With DD-PBE0 on HSE06 geometries, we obtain for a pair made of a C-for-Si substitution and a Ti-for-Si substitution in β-N<sub>4</sub>Si<sub>3</sub> (P6<sub>3</sub>/m) (charge -1, spin 1/2, about Cs symmetry, nucleus: Si with 4 N at 1.68 to 1.76 Å, 3.01 Å from the atom with the most spin, mean of 2 alike) a ∫(ρ↑ − ρ↓) dV over the atom's Voronoi cell of 0.009 electrons.
With HSE06 on r2SCAN geometries, we obtain for a Ga atom (bonded to 4 O; 3.65 Å from the defect) at an O vacancy holding two H (charge 0; as two H on metals; the missing O was bonded to 2 Ga and 1 Zn; nearest metals Ga at 1.7 Å, Ga at 2.9 Å, Ga at 3.1 Å, Zn at 3.6 Å and Ga at 3.7 Å) in amorphous oxide of Ga and Zn in the atomic ratio 1:1 (remark: such values missed their lab check; a learned potential made the glass; includes a lasting rearrangement of the glass) a ⁷¹Ga quadrupole coupling constant (C_Q) of -14.9 MHz.
Calculations on AlCp adsorbed on Al/Cu-terminated θ-CuAl2(101) with rev-vdW-DF2 yield an adsorption-induced change in zero-point energy of 0.03 eV, a net adsorbate charge (Bader partitioning of the electron density) of 0.39 e, an adsorbate-induced work function change, one adsorbate per 1.41 nm² of -0.43 eV and an upper end of the adsorbate's harmonic vibrational spectrum of 3155 cm-1.
With HSE06-D3(BJ)//r2SCAN+rVV10 with a ωB97M-V cluster correction, we obtain for the reaction O-H* + WF6 → O-WF5* + HF (first ligand exchange) on OH-capped 4H-SiC(0001), one OH per top-layer Si atom (A = 0.98 nm² per surface cell) (remark: not checked against measurements; on the hexagonally stacked one of this polytype's two terraces; that state lies past the path's highest saddle) an energy of adsorption before reaction, with negative values for bound states of -0.23 eV.
With r2SCAN+rVV10 on r2SCAN geometries, we obtain for silver interstitial in amorphous Al<sub>3</sub>O<sub>3</sub>N (q = +1, mean over supercells) (remark: not checked against measurements; a learned potential made the glass; a lower path may be missing) a migration energy barrier to a distance of 10 Å, referenced to the lowest site of 2.51 eV.
With rev-vdW-DF2, we obtain for solid Re(C8H7)(CO)3 (C8H7 has SMILES C1=Cc2ccc[c-]2C1) (P-1 phase, molecular solid, 2 formula units in each primitive cell) (remark: this method missed its lab check on differences between like compounds; melting and decomposition are ignored; this method overstates metal-organics' vapor pressures, on average over tenfold; a very soft mode may overstate the entropy and pressure; this functional's sublimation energies depend on the pseudopotentials) a log10 VP (Pa, 25 °C) of -0.7, a log10 VP (Pa, 75 °C) of 1.8, a log10 VP (Pa, 125 °C) of 3.7 and a subl. temp. (VP = 1 mmHg) of 355 K.
With RPBE//r2SCAN+rVV10, we obtain for the etch step (*Ge)GeF3 + HF(g) + NH3(g) → *GeH + GeF4(g) + NH3(g) (HF breaking the last Ge-Ge back bond, with NH3 as the proton's relay; once the site has reacted with 2 HF) on Ge(111), with one H on each top Ge atom (1.25 nm² cell) (remark: r2SCAN+rVV10 missed its lab check on barriers; a higher saddle may lie on the way; a lower path may exist; may include the relief of strain in an etched pit; the saddle covers only a later part of the step; the saddle covers only part of the step) a reverse barrier height measured from the adsorbed product state of 0.32 eV.
Calculations on a pair made of a F-for-O substitution and a Lu-for-Hf substitution in m-HfO<sub>2</sub> (charge state 0, at the O site coordinated by 3 Hf at 2.04–2.14 Å) with r2SCAN yield an O Bader charge (one atom, 2.2 Å from the defect center) of -1.37 e, a mean Bader charge on 2 O atoms at 2.3 Å from the defect centre of -1.31 e, an O Bader charge (one atom, 2.7 Å from the defect center) of -1.37 e, a Hf Bader charge (one atom, 2.8 Å from the defect center) of 2.66 e, an O Bader charge (one atom, 2.9 Å from the defect center) of -1.36 e and a Hf Bader charge (one atom, 3.1 Å from the defect center) of 2.66 e.
Calculations on an O atom (bonded to C and Si; one of 3 alike) of intact adsorbed (3-aminopropyl)triethoxysilane on a-SiO<sub>2</sub> with F coverage of 4.1 nm⁻² (coverage = 0.69/nm2) with PBEsol ΔSCF on r2SCAN+rVV10 geometries (remark: its lab check passed, but had no case like this; one small patch, and a learned potential made the glass; the surface is metastable, as it has a lower form) yield a binding energy E<sub>b</sub> of the oxygen 1s level with respect to the vacuum level of the surface without adsorbates (calibrated to one measured line) of 538.03 eV and a binding energy offset of the oxygen 1s photoemission peak from the substrate's own peak of -0.74 eV.
Calculations on a N interstitial in zircon (O<sub>4</sub>SiZr) with HSE06 (remark: a lower state may be missing; this method missed its lab check on levels) yield a zero-phonon transition energy for electron capture by the q = 0 defect of 3.49 eV, an E<sub>rel</sub> (e⁻ capture at q = 0) of 1.68 eV, an avg. phonon energy (e⁻ capture at q = 0) of 77 meV, a lower limit on the Huang–Rhys factor for electron capture by a center of charge 0 of 21.7, a classical barrier for nonradiative electron capture in the 0 charge state of 0.49 eV and a peak emission energy E<sub>em</sub> for electron capture at charge 0 (if radiative) of 1.81 eV.
With ωB97M-V/SMD//B3LYP-D4, we obtain for the aqueous oxidation of the Ge-Si bond of GeH(OH)2-SiH3 (a cluster model of SiGe) by H2O2 with HF (3 further explicit waters, etchant at 1 mol/L, its parts already together, multistep oxidation) (remark: this method missed its lab check) an E<sub>elec</sub>(RC) rel. to isolated reactants of -45.6 kJ mol⁻¹, an electronic energy of the first transition state relative to the separated reactants (Si-F forms, Ge-Si breaks and 4 H transfers) of -4.1 kJ/mol, an electronic energy of the first intermediate relative to the separated reactants (with the bond broken and nothing in its place) of -62.3 kJ/mol, an electronic energy of the second intermediate relative to the separated reactants (with the bond broken and nothing in its place) of -71.1 kJ/mol, a ΔE<sub>el</sub> for separated reactants → TS3 (2 H transferred) of -44.7 kJ mol⁻¹ and an electronic energy of the third intermediate relative to the separated reactants (with the bond broken and nothing in its place) of -73.4 kJ/mol.
With r2SCAN+rVV10//rev-vdW-DF2, we obtain for the decomposition of surface-bound CH<sub>3</sub>OH to surface-bound CH<sub>2</sub>OH and H on Si-terminated ZrSi<sub>2</sub>(021) (c < a < b) (remark: not checked against measurements) a ΔE<sub>r</sub> (each adsorbed species calculated separately) of -0.84 eV.
Calculations on a Ga atom (bonded to 5 O at 1.83 to 2.17 Å; 3.6 Å from the defect's centre; 0.2 Å into the β-Ga2O3 from the interface) at interstitial H (charge +1; 0.5 Å into the amorphous Al2O3 from the interface) in a stack of a-Al<sub>2</sub>O<sub>3</sub>/(-201) β-Ga<sub>2</sub>O<sub>3</sub> heterostructure with PBEsol ΔSCF on HSE06 geometries (remark: atoms' shifts narrowly missed their lab check; one small model of the interface; the glass has partly ordered) yield a Ga 2p core-level shift (CLS) referenced to the same atom in the defect-free cell of 0.30 eV, an initial-state contribution to the Ga 2p core-level shift relative to the same atom without the defect of 0.31 eV and a final-state relaxation contribution to the Ga 2p BE shift vs. the same atom with no defect of -0.01 eV.
Calculations on the aqueous oxidation of the Si-Si bond of SiH3-SiH3 (a cluster model of silicon) by H2O2 (4 further explicit waters, etchant at 1 mol/L, multistep oxidation) with LC-ωPBE-D3(BJ)/SMD//B3LYP-D4 (remark: this method missed its lab check; the change with temperature is unreliable) yield a common logarithm of the transition-state theory (TST) rate per bond per second in 1 molar etchant at 80 °C of -10.0.
With PBEsol, we obtain for the C–vacancy pair moving on the N sublattice in BN (F-43m) (path: the lowest for long-range travel, charge 0) (remark: not checked against measurements) a ΔP<sub>min</sub>, lowest principal value of the transition-state elastic dipole tensor less the orientational average of the ground-state one (P > 0 for expansion) of -10.9 eV, an intermediate principal value of the saddle-point elastic dipole tensor relative to the orientation-averaged ground state (positive = expansive) of 5.2 eV and a largest principal value of the saddle-point elastic dipole tensor relative to the orientationally averaged ground-state dipole tensor (positive for lattice expansion) of 32.9 eV.
Calculations on an Ir-for-Ga substitution in wurtzite GaN (charge 0, spin 1, about Cs symmetry, nucleus: N with 3 Ga at 1.91 to 1.96 Å and 1 Ir at 2.04 Å, 2.04 Å from the atom with the most spin, mean of 2 alike) with HSE06 yield a ¹⁴N principal hyperfine coupling constant (smallest in magnitude) of 3.87 MHz, a nitrogen-14 hyperfine interaction tensor eigenvalue with the middle absolute value of 7.57 MHz, an A(¹⁴N) principal value (largest in magnitude) of 12.4 MHz and a core spin-polarisation contribution to the ¹⁴N Fermi contact term of -3.19 MHz.